Crystal	System	Method	Remark	¹⁷O quadrupole coupling C_Q (eQV_zz/h) [MHz]
InGaZnO4 in a low-density amorphous state at 5.24 g/cm³	O atom (bonded to 2 In, 1 Ga and 1 Zn; 3.42 Å from the defect) at interstitial H (charge +1; as a hydroxyl; nearest metals In at 2.6 Å, In at 2.7 Å, Ga at 3.0 Å, Ga at 3.1 Å and Zn at 3.1 Å)	LAK on r2SCAN geometries	such values missed their lab check; a learned potential made the glass	-2.37